Simulation summary

1. alpha-quartz SiO₂ (space group P3₂21, trigonal), Cu interstitial (Cuᵢ), charge +2, spin 1/2, about C1 symmetry, nucleus: O with 2 Si at 1.63 to 1.66 Å, 2.44 Å from the atom with the most spin: PBEsol on HSE06 geometries ¹⁷O hyperfine coupling (A_xx + A_yy + A_zz)/3 -10.8 MHz, electron–nuclear dipolar coupling constant T for ¹⁷O (A∥ = A_iso + 2T) -3.94 MHz, electric quadrupole interaction constant eQV_zz/h of O-17 -4.48 MHz, Voronoi atomic spin population ρ 0.021 electrons
2. ferroelectric orthorhombic HfO₂, O-site vacancy (VO), charge +1, spin 1/2, on the O site with 3 Hf at a mean 2.10 Å, about C1 symmetry, nucleus: O with 4 Hf at 2.09 to 2.34 Å, 4.49 Å from the atom with the most spin: HSE (remark: the electron may be partly the host's own) ¹⁷O hyperfine coupling (A_xx + A_yy + A_zz)/3 -13.3 MHz, electron–nuclear dipolar coupling constant T for ¹⁷O (A∥ = A_iso + 2T) -4.06 MHz, Voronoi atomic spin population ρ 0.065 electrons, site-projected net spin of s character (PAW sphere) 0.002 electrons, atomic p spin population ρ_p (PAW sphere) 0.016 electrons